Computed values

Formula & Space group & Method & Theoretical energy gap [eV] \\
\hline
Pt4CdTlB2 & I-42m & PBEsol & 0.0 \\
Ca9In2O12 & Cmcm & r2SCAN & 3.2 \\
InPSe2S2 & P1 & HSE06+D3 & 2.8 \\
CrRhO3 & Pna2_1 & HSE06 & 3.1 \\
Cu2CdO4 & P2/c & HSE06 & 1.7 \\
Mn16O48BrCl15 & Pm & HSE06+D3 & 2.9 \\
In4Al2S9 & P2_1 & HSE06 & 3.2 \\
Ca2AgCu6Pt7O24 & P-1 & r2SCAN+U & 0.0 \\